Crystal & Case & Functional & Remark & S–T gap E$_{singlet}$ − E$_{triplet}$ (without ZPVE) [eV] \\
\hline
gaseous RhOBr & name: bromooxorhodium & PBE0-D3(BJ)//ωB97X-D3(BJ) & the singlet is spin-contaminated, so the true gap is probably about twice this & 0.24 \\